Calculated properties

At the rigid-ion Morse (force field) level, α-strontium aluminate ((100) plane strained biaxially by -1.5%, remaining dimensions unchanged) shows a strain energy per atom of 2.787 meV per atom and a half-trace of the in-plane stress tensor (compression negative) of -2.354 GPa. At the HSE level, Cs4 Cu1 Rb1 Sb2 [R-3m] shows a calculated Eg (direct) of 1.529 eV and a hole conductivity effective mass (directional harmonic mean) of 0.964 m_0. At the optPBE-vdW level, Mg2SiTe4 [I-42m] shows a calculated Eg (direct) of 1.766 eV. According to r²SCAN, Bi2 Co1 O9 Sr3 [P-3m1] has a cell volume per atom of 13.9 Å^3/atom.